First-principles data

WPd6Ga in P4/mmm / TM / theoretical band gap 0.0 eV
MoMnFeZn intermetallic in F-43m, No. 216 / DFT-LDA / volume 12 Å³ per atom
Al4As2NSb in R3m, No. 160 / GGA-PBEsol / theoretical band gap 0.0 eV
HfZrTi2Pd2 in I4/mmm, I4/mmm order with 100% unlike pairs / SevenNet-0 (machine-learned potential) / volume 18 Å³ per atom
hafnium niobium molybdenum carbide (HfNb2MoC4) in C2/m, No. 12, uniaxial strain ∥ [001]: -1.5% / LAK / density of states within about 0.2 eV of the Fermi level 0.406 states/eV per atom
barium calcium hafnium oxide (BaCaHf2O6) in Fm-3m, No. 225 / r2SCAN+rVV10 / volume 14 Å³ per atom
sodium calcium lutetium hydride (NaCaLuH6) in P-6, No. 174, -0.8% (11-20) biaxial strain / BEEF-vdW (remark: doubtful) / hole mass (harmonic mean over directions) 1.843 m_e
Ca2RhAlO6 in C2/m / HSE / largest spin moment on one atom 1.169 μB
BiBrSe in P2_1/m, No. 11 / RPA@r2SCAN / formation energy -0.6 eV per atom
OSiY in R-3m, No. 166 / HSE / theoretical band gap 1.2 eV
TaW3 in Immm, +3% biaxial strain in the (100) plane, other dimensions held / WC / density of states within about 0.2 eV of the Fermi level 0.414 states/eV per atom / mean Fermi velocity 7.102 10⁵ m/s
titanium lead oxide (Ti3PbO) in Pm-3m, No. 221 / DFT-LDA / density of states within about 0.2 eV of the Fermi level 1.576 states/eV per atom / spin polarisation near the Fermi level -4.97 % / largest spin moment on one atom 0.332 μB